| Compound | Space group | Method | Remark | Energy of mixing from Al2AsSb and Al2PSb in the R3m structure [meV/atom] |
|---|---|---|---|---|
| monoclinic Al6AsP2Sb3 | Cm | DFT (PBE) | doubtful: it includes the strain energy of another functional's geometry | -0.404 |